Calculated properties

We ran LAK on r2SCAN geometries on an O atom (bonded to 2 Ga and 1 Zn; 3.16 Å from the defect) at an O vacancy (charge +2; the missing O was bonded to 1 In, 2 Ga and 1 Zn; nearest metals In at 2.2 Å, Zn at 2.4 Å, Ga at 2.5 Å, Ga at 2.8 Å and In at 3.1 Å) in amorphous InGaZnO4 (cooled at 3 K/ps) (remark: such values missed their lab check; a learned potential made the glass) and found that its ¹⁷O C_Q is 4.52 MHz.